First-principles data

## outward diffusion of P at the Si-terminated PtSi(011) surface, axes b < a < c, 1.3 P atoms/nm², from its most stable site 2.37 to 4.73 Å deep to that up to 2.37 Å deep
RPBE on rescaled rev-vdW-DF2 geometries results
remark: not checked against measurements; metastable, as a structure with a displaced host atom lies lower; the saddle leads to a state with a displaced host atom; not the effective barrier, as the route passes a lower minimum that would trap the atom
energy of the saddle point relative to the starting site (without zero-point energy): 1.06 eV

## H diffusion into the Sc-terminated ScSi(010) surface, axes c < a < b, the most weakly bound atom of an adsorbed layer of 10.3 H atoms/nm² (6 per cell), with the others left on the surface, from its most stable site up to 2.15 Å deep to that 2.15 to 4.3 Å deep
rev-vdW-DF2 results
remark: not checked against measurements; not the effective barrier, as the route passes a lower minimum that would trap the atom
energy of the saddle point relative to the starting site (without zero-point energy): 0.18 eV

## fluorine ingress at the (110) face of tungsten, the most weakly bound atom of an adsorbed layer of 10.5 F atoms/nm² (6 per cell), with the others left on the surface, from its most stable site up to 2.15 Å deep to that 2.15 to 4.3 Å deep
RPBE on rescaled rev-vdW-DF2 geometries results
remark: not checked against measurements; the saddle leads to a state with another adatom moved; not the effective barrier, as the route passes a lower minimum that would trap the atom
energy of the saddle point relative to the starting site (without zero-point energy): 1.74 eV